Calculated properties

With PBEsol+DMFT, we obtain for NbS₂Se₂W [Amm2] a largest persistent d-electron local moment in the paramagnet of 0.240 μB, a largest instantaneous d-electron local moment of 1.691 μB and a mass enhancement factor of 1.133. Calculations on Ca₃Mn₂O₅ [Immm] with PBEsol+DMFT yield a largest persistent d-electron local moment in the paramagnet of 4.220 μB and a largest instantaneous d-electron local moment of 4.317 μB. Calculations on Cd₄HgSeTe₄ [I-4] with PBEsol yield a V/N of 32.9 Å³ per atom. With HSE06, we obtain for CInTi₂Zr [P4/mmm] a calculated E_gap of 0.00 eV.